rhombohedral LiBiTi2O6 in R3, -2% biaxial strain parallel to (0001) by DFT (PBEsol) (remark: doubtful) => electron effective mass m* 1.62 m_0
MgZnSe2 in Cmmm by DFT (PBEsol) => electron effective mass m* 0.15 m_0
orthorhombic Ca2MgZnN2I2 in Cmm2, fixed Ca2MgCdN2I2 cell by DFT (PBEsol) => electron effective mass m* 0.27 m_0
tetragonal Hf2SnO6 in I4/mmm, at 4 GPa by DFT (r2SCAN) => electron effective mass m* 0.35 m_0
orthorhombic KLaTi2O6 in Amm2, shear strain of +1.2% between the [001] and [100] directions by r²SCAN+rVV10 => electron effective mass m* 1.01 m_0
Ga2B2N3As in Pmm2, at 2 GPa by rVV10 => electron effective mass m* 0.27 m_0
trigonal LaYO3 in P-3m1, -3% biaxial strain parallel to (0001) by DFT (PBEsol) => electron effective mass m* 1.13 m_0
trigonal Ga2TeSe in P-3m1 by PBE+D3(BJ) (remark: doubtful) => electron effective mass m* 0.08 m_0
orthorhombic Cd3Mg4O7 in Imm2, +1% strain applied along the [010] axis by DFT (LDA) => electron effective mass m* 0.23 m_0
PX-phase PbTiO3, (110) biaxial strain, ε∥ = -2.25%, ε⊥ = 0 by DFT (PBE) => electron effective mass m* 1.17 m_0
monoclinic InGa4AlN6 in Cm by DFT (PBE) => electron effective mass m* 0.16 m_0
Ba3HfSn2O9 in P-3m1 by DFT (PBE) => electron effective mass m* 0.30 m_0
rhombohedral NaLiNb2O6 in R3, uniaxial strain ∥ [0001]: -2.4%, transverse dimensions constant by DFT (PBEsol) => electron effective mass m* 1.27 m_0
orthorhombic In2Ga2SeTe3 in Fmm2, +1.5% biaxial strain parallel to (100) by r²SCAN+rVV10 => electron effective mass m* 0.20 m_0
LiVF3 in R-3, -1% biaxial strain in the (0001) plane by DFT (PBEsol) (remark: doubtful) => electron effective mass m* 4.84 m_0
beta-Ge3N4 in P63/m, +3% uniaxial strain along [0001] by MS2 => electron effective mass m* 0.22 m_0